DFT results

Q: What does DD-PBE0 on HSE06 geometries give for a nearest-neighbor Sc$_{Al}$–V$_{N}$ pair in wurtzite aluminum nitride (charge 0, spin 1/2, about Cs symmetry, nucleus: Al with 4 N at 1.87 to 1.90 Å, 5.35 Å from the atom with the most spin, mean of 2 alike) (remark: the isotropic part lacks core polarization)?
A: The isotropic ²⁷Al hyperfine coupling a is 22.9 MHz and the axial ²⁷Al hyperfine coupling b (A∥ = a + 2b) is 1.61 MHz.

Task: estimate the HSE06 result for Ga on Al's site next to interstitial H in α-Al2O3 (R-3c) (charge 0, spin 1/2, about C3 symmetry, nucleus: Al with 6 O at 1.85 to 1.98 Å, 3.67 Å from the atom with the most spin, mean of 3 alike, the lower in isotropic coupling's size of 2 such) (remark: this charge is never the stable one; the isotropic part lacks core polarization).
Answer: isotropic ²⁷Al hyperfine coupling a 2.04 MHz and axial ²⁷Al hyperfine coupling b (A∥ = a + 2b) 0.57 MHz